| formula | symmetry | case | functional | remark | result |
|---|---|---|---|---|---|
| AlN in the wurtzite structure with 25% Mg and 25% Zr cation substitution in the form of all-dopant cation columns along the c direction | - | single-domain configuration, supercell of Al$_{24}$Mg$_{12}$Zr$_{12}$N$_{48}$, σ$_{ij}$ = 0 for all components | LDA | not checked against measurements | C$_{11}$ 281 GPa; C$_{12}$ 152 GPa; C$_{13}$ 125 GPa; C$_{33}$ 190 GPa; C$_{44}$ 99 GPa |
| TiSi2 | Fddd | Mo on Si's site | RPBE on r2SCAN geometries | not checked against measurements | dissolution energy of Mo with elemental bulk Mo and Si as reference states 1.60 eV |
| gas-phase reaction InCl2(NHEt) → InCl2 + NHEt | - | - | a collision-limit estimate on ωB97M-V//PBE0-D3(BJ) | not checked against measurements | log10 of the upper limit to the high-pressure-limit rate constant (s⁻¹) at 200 °C -9.6; log10 of the upper limit to the high-pressure-limit rate constant (s⁻¹) at 300 °C -4.5; log10 of the upper limit to the high-pressure-limit rate constant (s⁻¹) at 400 °C -1.0 |
| gas-phase abstraction TiCpCl3 + H → TiCpCl2 + HCl | - | - | PW6B95-D3(BJ)//ωB97X-D3(BJ) | the same calculation in ωB97M-V missed its lab check on transition metals' reaction enthalpies | enthalpy of reaction at 298 K -88.0 kJ/mol |
| gaseous GeH2(CO)⁺ | - | doublet, cation of: carbonyldihydridogermanium | ωB97X-D3(BJ) | - | Hirshfeld charge on Ge 0.57 e; Hirshfeld net atomic charge on each hydrogen 0.04 e; Hirshfeld (stockholder) charge of bound CO 0.35 e; Hirshfeld atomic spin population of germanium 0.76; unpaired spin population on each hydrogen from Hirshfeld analysis 0.07; Hirshfeld N$_α$ − N$_β$ for the carbonyl ligand 0.11 |
| amorphous mixed oxide of indium, gallium and zinc in the atomic proportions 2:1:1 | - | mean spectrum of 8 random O atoms, defect-free, melt-quenched sample 1, broadened by 1 eV, energy scale aligned to the experimental peak of ZnO | r2SCAN with a full core hole | not checked against measurements; a learned potential made the glass | oxygen K-edge photoabsorption cross section at peak 1 of 2 0.89 Mb; X-ray absorption cross-section σ at the 2nd of 2 O K-edge peaks 0.76 Mb |
| the aqueous conversion of [Ni(C2H3O2)(OH)(H2O)4] (octahedral, triplet, ligand bound by 1 carboxyl O) to [Ni(C2H3O2)(OH)(H2O)3] (octahedral, triplet, ligand bound by 2 carboxyl O) | - | balanced by liquid water; ligand, in any protonation state: acetate | r2SCAN-D4/SMD//B3LYP-D4 with no outer waters | not checked against measurements | standard Gibbs energy change (ΔG°, 25 °C) -0.3 kJ/mol |
| clean alpha-Al$_2$O$_3$ (0001) | - | ordered monolayer of the carboxylic acid C12H24O2 (R-COOH → RCOO* + H*, R = undecyl, H* on a surface anion), 2.56 molecules per square nanometre, with 1 in the computational cell | optB88-vdW on rev-vdW-DF2 geometries | this kind of calculation missed its lab check; such changes were mostly too negative | work function shift relative to the uncoated surface, from the vacuum potential step in the absence of band bending -0.44 eV |
| m-HfO$_2$ | - | N at an interstitial site (N$_{i}$), charge +2, spin 1/2, about C1 symmetry, nucleus: Hf with 7 O at 2.03 to 2.43 Å, 3.28 Å from the atom with the most spin | r2SCAN on HSE06 geometries | - | Voronoi spin population of the atom 0.008 electrons |
| charge-compensated Al/Ga co-doped polar orthorhombic ZrO$_2$ (Pca2_1) with Al on 3.12% and Ga on 3.12% of cation sites and vacancies on 1.56% of O sites | - | zero stress, single Zr$_{30}$AlGaO$_{63}$ SQS, single domain, axis 1 ∥ long axis, axis 3 ∥ P (fluorite reference) | PBEsol | not checked against measurements; functionals disagree widely | e33 piezoelectric coefficient -1.58 C/m² |
| gas-phase reaction Al(CH3CH(CH3)O)(CH3)2 + cyclo[OSiH2OSiH2OSiH2OSiH2] → Al(OSiH2OSiH2OSiH2OSiH2CH3)(CH3CH(CH3)O)(CH3) | - | second reactant: a molecular model of a siloxane ring of four Si; surface modeled: silica | PW6B95-D3(BJ)//ωB97X-D3(BJ) | not checked against measurements | enthalpy of the singlet transition state relative to the separated reactants at 298 K 4.5 kJ/mol |
| the reaction CH2NH* → CHNH* + H* on Si-terminated ZrSi2(021) (axes c < a < b) | - | - | optB88-vdW//rev-vdW-DF2 | not checked against measurements | reaction energy E$_{rxn}$, non-interacting separate adsorbates -0.08 eV |
| adsorbed Ru(CH$_2$CHCH$_2$)(CH$_2$CHCH) on Ru(0001) | - | - | r2SCAN+rVV10//rev-vdW-DF2 | the same calculation in rev-vdW-DF2 missed its lab check | formation energy (reference species: Ru(s), CH$_4$(g), H$_2$(g)) 5.12 eV |
| amorphous In-Ga-Zn oxide (In:Ga:Zn = 4:2:3) | - | O atom (bonded to 2 In, 1 Ga and 1 Zn at 1.92 to 2.30 Å), defect-free, quenched sample 4 | r2SCAN | such values missed their lab check; a learned potential made the glass | ¹⁷O quadrupolar coupling constant C_Q 1.94 MHz; EFG asymmetry parameter η 0.46 |
| aqueous cleavage of the Ga-O bond of [Ga(OH)3-OSi(OH)3]⁻ (a cluster model of a silicate of Ga) by F⁻ | - | with 3 extra explicit water molecules and 1 M etchant, route where the new group first attaches to the metal | ωB97M-V/SMD//B3LYP-D4 | this method missed its lab check; continuum solvation is poor at so high a charge; includes the metal's uptake of water; the metal may hold too few waters; forms with a further bridge, which can be much lower, were left out | electronic energy of the pre-reaction complex with respect to the separated reactants -64.4 kJ/mol; electronic energy of transition state 1 (gallium–fluorine bond formation) referenced to the infinitely separated reactants -49.7 kJ/mol; electronic energy change from separated reactants to the intermediate in which the metal has gained a ligand other than water and the bond is still intact -53.9 kJ/mol; ΔE$_{elec}$ of the Ga–O bond-breaking transition state TS2 vs. separated reactants -22.8 kJ/mol; relative electronic energy of the product complex (separated reactants set to zero) -34.9 kJ/mol |
| 4H-SiC | P63mc | Y on C's site, 4H polytype, quasi-cubic (k) C site, charge +2, 1 unpaired electron, Y relaxed off the site, no free-carrier scattering, 1e20 defects/cm³, averaged over directions | r2SCAN + T-matrix and Boltzmann transport | this method missed its lab check on dopants that give free carriers; the defect's scattering is probably a little low; leaves out scattering by the defect's spin or reorientation | phonon thermal conductivity at room temperature with mean free paths limited to 20 nm by boundary scattering 19.8 W m-1 K-1; phonon thermal conductivity at room temperature with mean free paths limited to 100 nm by boundary scattering 34.7 W m-1 K-1; phonon thermal conductivity at room temperature with mean free paths limited to 1000 nm by boundary scattering 50.8 W m-1 K-1 |